{"formula": "Sc2MgN", "sg": "R-3m", "case": "no spin", "xc": "r2SCAN", "calculated band gap [eV]": 0.00}
{"formula": "Zr4CuN2", "sg": "Cmcm, orthorhombic", "xc": "HSE06", "calculated band gap [eV]": 0.00}
{"formula": "BiTeS", "sg": "C2/m, monoclinic", "xc": "HSE06 with spin-orbit coupling", "calculated band gap [eV]": 0.00}
{"formula": "ZnIn2SnO6", "sg": "Ibca", "xc": "HSE06", "calculated band gap [eV]": 2.60}
{"formula": "KTeS3", "sg": "P-1, triclinic", "xc": "HSE06", "calculated band gap [eV]": 2.20}
{"formula": "Ca2GeO4", "sg": "Imma, orthorhombic", "xc": "HSE06", "calculated band gap [eV]": 4.95}
{"formula": "Li5Tl2", "sg": "R-3m", "xc": "r2SCAN", "calculated band gap [eV]": 0.00}
{"formula": "Ba5Si2N6", "sg": "P212121, orthorhombic", "xc": "DD-r2SCANH with spin-orbit coupling", "calculated band gap [eV]": 2.85}
{"formula": "Lu17Al6MoO36", "sg": "P1, triclinic", "xc": "HSE06", "calculated band gap [eV]": 3.65}
{"formula": "Sr3Ga3Ge2NbO14", "sg": "P321, trigonal", "xc": "HSE06", "calculated band gap [eV]": 5.19}
{"formula": "calcium-ferrite-type CaGa2O4", "sg": "Pnma", "xc": "r2SCAN+rVV10", "calculated band gap [eV]": 4.10}
{"formula": "Sc3Se", "sg": "P-6m2, hexagonal", "xc": "r2SCAN", "calculated band gap [eV]": 0.00}
{"formula": "Rb2LiPO4", "sg": "Cmc21", "xc": "HSE06", "calculated band gap [eV]": 6.35}
{"formula": "Al8Te12S3", "sg": "C2/c, monoclinic", "xc": "HSE06", "calculated band gap [eV]": 1.04}
{"formula": "geikielite (MgTiO3)", "sg": "R-3, rhombohedral", "lab value": "band gap 3.7 eV (298 K)", "xc": "DD-RSH-CAM", "calculated band gap [eV]": 6.76}
{"formula": "Cu3Ga3Te4Se2", "sg": "C2, monoclinic", "xc": "HSE06", "calculated band gap [eV]": 1.30}
{"formula": "Co3C", "sg": "Pnma", "xc": "r2SCAN", "calculated band gap [eV]": 0.00}
{"formula": "CaTi(BO3)2", "sg": "R-3, rhombohedral", "xc": "TASK", "calculated band gap [eV]": 3.96}
{"formula": "Tl2BiTe3", "sg": "Immm, orthorhombic", "xc": "r2SCAN+rVV10", "calculated band gap [eV]": 0.00}
{"formula": "Ag2InGaO4", "sg": "P2/m, monoclinic", "xc": "HSE06", "calculated band gap [eV]": 1.69}
{"formula": "HgCd4S5", "sg": "R3m", "xc": "DD-RSH-CAM with spin-orbit coupling", "calculated band gap [eV]": 1.99}
{"formula": "Zn2HfO4", "sg": "C2/m", "xc": "HSE06", "calculated band gap [eV]": 4.55}
{"formula": "Zn2GeS4", "sg": "I-42m, tetragonal", "xc": "HSE06+D3", "calculated band gap [eV]": 3.77}
{"formula": "CdZn4Te5", "sg": "P3m1", "xc": "r2SCAN", "calculated band gap [eV]": 1.40}